crystal, system, functional, remark, binding energy of the reactant to the surface (negative if bound) [eV], reaction energy from separated reactants to separated products [eV], "ΔE (separated reactants → adsorbed products, before desorption) [eV]", desorption energy E_des of the gaseous product [eV]
α-cristobalite SiO2(101) surface with 4.9 single silanol groups/nm², "reaction O-H* + SiMe4 → O-SiMe3* + CH4 (first ligand exchange), 1.63 nm² cell", rev-vdW-DF2//r²SCAN+rVV10, not checked against measurements, -0.39, -1.48, -1.66, 0.17